| Crystal | Case | Theory | Remark | Energy relative to the wurtzite film [meV per formula unit] |
|---|---|---|---|---|
| ZnO in the flat-layer P6_3/mmc-type hexagonal structure (planarity imposed), 25% of cation sites occupied by Cd | +1% biaxial strain relative to the wurtzite phase's (0001) plane, one Zn<sub>36</sub>Cd<sub>12</sub>O<sub>48</sub> SQS cell | HSE06 on r2SCAN+rVV10 geometries | not checked against measurements | 227.6 |
| hafnium-doped, cation-deficient Al<sub>0.75</sub>Sc<sub>0.25</sub>N, hexagonal BN-like polymorph with planarity enforced, 6.25% dopant and 2.08% compensating vacancies on cation sites | -3% biaxial strain relative to the wurtzite phase's (0001) plane, one Al<sub>32</sub>Sc<sub>12</sub>Hf<sub>3</sub>N<sub>48</sub> SQS cell | r2SCAN+rVV10 | not checked against measurements | 388.5 |
| Al<sub>0.67</sub>Sc<sub>0.33</sub>N in the flat-layer P6_3/mmc-type hexagonal structure (planarity imposed), 16.7% of cation sites occupied by Y | -1% biaxial strain relative to the wurtzite phase's (0001) plane, one Al<sub>24</sub>Sc<sub>16</sub>Y<sub>8</sub>N<sub>48</sub> SQS cell | HSE06 on r2SCAN+rVV10 geometries | not checked against measurements | 224.3 |
| GaN in the flat-layer P6_3/mmc-type hexagonal structure (planarity imposed), 33.3% of cation sites occupied by Gd | -3% biaxial strain relative to the wurtzite phase's (0001) plane, one Ga<sub>32</sub>Gd<sub>16</sub>N<sub>48</sub> SQS cell | LDA | not checked against measurements | 422.3 |
| GaN with dual cation substitution by Zn (16.7%) and Hf (16.7%) in the layered-hexagonal (h-BN-type) phase, layers held planar | +2% biaxial strain relative to the wurtzite phase's (0001) plane, one Ga<sub>32</sub>Zn<sub>8</sub>Hf<sub>8</sub>N<sub>48</sub> SQS cell | HSE06 on r2SCAN+rVV10 geometries | not checked against measurements | 296.3 |